At the DFT (r2SCAN) level, La3FeSb [P4mm] shows a mean atomic volume of 29 Å3/atom.
At the DFT (LDA) level, LaBiO2Se [P21/m, no. 11] (remark: doubtful) shows a hole effective mass (harmonic mean over directions) of 0.922 m_0.